Simulation summary

1. NiGe on CdZnTe₂(001): DFT (r2SCAN) interface energy 1.19 J/m²
2. NiSi₂ on BeTe(110): DFT (r2SCAN) interface energy 1.07 J/m²
3. Ba on AlAs(110): DFT (r2SCAN) interface energy -1.46 J/m²
4. IrGe on ZnTe(001): DFT (r2SCAN) interface energy 1.07 J/m²
5. Er₃Si₅ on Ga₂AsSb(001): DFT (r2SCAN) interface energy 0.603 J/m²
6. Pt on Si(111): DFT (r2SCAN) interface energy -3.44 J/m²
7. HfSi on CdTe(110): DFT (r2SCAN) interface energy 0.752 J/m²
8. Pt on AlP(001): DFT (r2SCAN) interface energy -1.91 J/m²
9. PdSi on AlGaSb₂(001): DFT (r2SCAN) interface energy 0.365 J/m²
10. Pd on InAlAs₂(001): DFT (r2SCAN) interface energy -1.34 J/m²
11. Cu on CdSe(101̄0): DFT (r2SCAN) interface energy 0.999 J/m²
12. Al on Si(111): DFT (r2SCAN) interface energy 0.899 J/m²
13. TiGe2 on In2AsP(001): DFT (r2SCAN) interface energy 0.922 J/m²
14. ZrGe2 on CdSe(10-10): DFT (r2SCAN) interface energy -0.246 J/m²
15. HfSi₂ on GaAs(001): DFT (r2SCAN) interface energy 0.0884 J/m²
16. YAs on InP(001): DFT (r2SCAN) interface energy -0.431 J/m²